ordered Fr₂MgTe₀.₅Se₁.₅ in Cm
functional: DFT-r2SCAN
density ρ: 5.257 g/cm3
average nearest-neighbor distance: 3.077 angstrom
unit cell dimension a: 16.46 angstrom
unit-cell edge length b: 6.953 angstrom
c: 7.944 angstrom
β angle of the conventional unit cell: 114.9 °

InBPSb in P3m1
functional: DFT-r2SCAN
density ρ: 5.287 g/cm3
average nearest-neighbor distance: 2.208 angstrom
unit cell dimension a: 3.902 angstrom
c: 6.628 angstrom
avg. NN distance at the B site (4 neighbors): 2.279 angstrom

SrTiPb2O6 in P4mm
functional: DFT-r2SCAN
density ρ: 7.576 g/cm3
average nearest-neighbor distance: 2.102 angstrom
unit cell dimension a: 3.972 angstrom
c: 8.972 angstrom
avg. NN distance at the Sr site (12 neighbors): 2.868 angstrom

Ti₅Mo in Amm2
functional: DFT-r2SCAN
density ρ: 5.513 g/cm3
average nearest-neighbor distance: 2.746 angstrom
unit cell dimension a: 4.507 angstrom
unit-cell edge length b: 3.225 angstrom
c: 13.89 angstrom
avg. NN distance at the Mo site (14 neighbors): 2.961 angstrom

CuAl2-type AgIn₂, +1.5% strain applied along the [001] axis
functional: DFT-r2SCAN
density ρ: 8.268 g/cm3
average nearest-neighbor distance: 2.944 angstrom
longest Ag–X distance (X = first-shell neighbor): 2.960 angstrom
avg. transverse strain εT: -0.405 %

CoCu₃In₄ in P4/mmm
functional: DFT-r2SCAN
density ρ: 8.968 g/cm3
average nearest-neighbor distance: 2.771 angstrom
unit cell dimension a: 3.298 angstrom
c: 12.07 angstrom
avg. NN distance at the In site (14 neighbors): 2.960 angstrom

LiMnIrO6 in P-31c
functional: DFT-r2SCAN
remark: doubtful
density ρ: 6.109 g/cm3
average nearest-neighbor distance: 1.912 angstrom
unit cell dimension a: 4.985 angstrom
c: 8.843 angstrom

SbF₄ in P1
functional: r2SCAN+D3(BJ)
density ρ: 4.534 g/cm3
average nearest-neighbor distance: 1.900 angstrom
unit cell dimension a: 4.696 angstrom
unit-cell edge length b: 4.778 angstrom
c: 6.973 angstrom
average distance from the Sb site to the atoms in its nearest-neighbour shell: 1.937 angstrom

LiGaSe₂ in Ibam
functional: r2SCAN+D3(BJ)
density ρ: 4.436 g/cm3
average nearest-neighbor distance: 2.484 angstrom
c: 6.145 angstrom
expt.: LiGaSe2 (Pna21): density = 4.24 g/cm³ (single crystal, calculated from X-ray cell)

V₆C₃O in R3
functional: DFT-r2SCAN
density ρ: 5.860 g/cm3
average nearest-neighbor distance: 1.984 angstrom
unit cell dimension a: 5.002 angstrom
c: 14.04 angstrom
avg. NN distance at the O site (6 neighbors): 2.047 angstrom

Rb₂TiClBr₅ in I4mm
functional: DFT-HSE06
density ρ: 3.623 g/cm3
average nearest-neighbor distance: 2.743 angstrom
unit cell dimension a: 7.541 angstrom
c: 10.54 angstrom
avg. NN distance at the Ti site (6 neighbors): 2.479 angstrom

Dy₂Pd₃ZnSi₄ in P-4m2
functional: DFT-PBEsol
density ρ: 8.117 g/cm3
average nearest-neighbor distance: 2.546 angstrom
unit cell dimension a: 4.069 angstrom
c: 10.15 angstrom
avg. NN distance at the Dy site (16 neighbors): 3.183 angstrom

NaCaScF₆ in P3
functional: DFT-HSE06
density ρ: 3.594 g/cm3
average nearest-neighbor distance: 2.217 angstrom
unit cell dimension a: 5.889 angstrom
c: 3.415 angstrom
avg. NN distance at the Sc site (9 neighbors): 2.212 angstrom

ScC2 in C2/c
functional: DFT-PBEsol
density ρ: 3.419 g/cm3
average nearest-neighbor distance: 1.599 angstrom
unit cell dimension a: 5.774 angstrom
unit-cell edge length b: 3.777 angstrom
c: 6.323 angstrom
β angle of the conventional unit cell: 103.6 °

CuTe₅ in Cmmm
functional: DFT-r2SCAN
density ρ: 6.307 g/cm3
average nearest-neighbor distance: 2.834 angstrom
unit cell dimension a: 4.046 angstrom
unit-cell edge length b: 14.93 angstrom
c: 6.115 angstrom
avg. NN distance at the Cu site (4 neighbors): 2.687 angstrom

Nb₂W₃TiC₆ in P4mm
functional: DFT-r2SCAN
density ρ: 11.16 g/cm3
average nearest-neighbor distance: 2.172 angstrom
unit cell dimension a: 3.109 angstrom
c: 13.20 angstrom
avg. NN distance at the Nb site (6 neighbors): 2.206 angstrom